First-principles data

When a sheet of 1T-SnSe2 (space group P-3m1) (2 layers) is calculated with DFT (LDA), the VBM depth below vacuum is 6.1 eV. Experimentally, AlSb (phase not stated) has an ionisation energy of 5.22 eV (photothreshold). We ran DFT (PBEsol) on the (10-10) surface of wurtzite AlSb (space group P63mc) (11.3 Å film) and found that its VBM depth below vacuum is 4.9 eV. When the (11-20) facet of indium gallium phosphide In2GaP3 (space group P3m1) (thickness t = 6.1 Å) is calculated with DFT (PBEsol), the VBM depth below vacuum is 5.3 eV. When the (100) facet of tetragonal ZrO2 (thickness t = 10.8 Å) is calculated with DFT (PBE), the VBM depth below vacuum is 5.7 eV.